Simulation summary

Within rev-vdW-DF2, *RhF6 → *RhF5 + *F on CH3*-precovered Rh(111), 6.0 CH3* nm⁻² (A = 1.01 nm²) (remark: the search may have missed a lower arrangement of the layer) is found to have a TS Rh···F distance (bond cleavage) of 2.66 Å, a transition-state imaginary-mode wavenumber with immobile slab atoms, sign dropped of 30 cm-1, a net QTAIM charge on the adsorbate in the transition state of -1.85 e and a ZPVE correction to the forward barrier height of -0.02 eV.